First-principles data

Crystal & Symmetry & Functional & Colour CIELAB (L*) & Colour CIELAB (a*) & Colour CIELAB (b*) & Colour CIELAB (C*) \\
\hline
BaIn2Sn3 & P6/mmm & DFT-r2SCAN & 90 & 0.00 & 3 & 3 \\